Computed values

[DFT (PBEsol)] cinnabar-type CdTe, substitutional calcium on the cadmium site (CaCd), 1 in every 12 substituted: substitution energy E_sub = -2.17 eV